Simulation summary

r2SCAN meta-GGA run on ordered In₀.₂₅Al₀.₇₅As [P4̄3m], Rh atom occupying an Al lattice site (Rh_Al), ordered alloy (remark: this charge state isn't settled) finished: QTAIM charge of the Rh atom with the defect in the 0 charge state = -0.06 e, QTAIM charge of the Rh atom with the defect in the -1 charge state = 0.04 e
r2SCAN meta-GGA run on rhombohedral barium titanate [R3m], Rh atom occupying a Ba lattice site (Rh_Ba) finished: QTAIM charge of the Rh atom with the defect in the +2 charge state = 1.55 e, QTAIM charge of the Rh atom with the defect in the +1 charge state = 1.29 e, QTAIM charge of the Rh atom with the defect in the 0 charge state = 0.95 e, QTAIM charge of the Rh atom with the defect in the -1 charge state = 0.61 e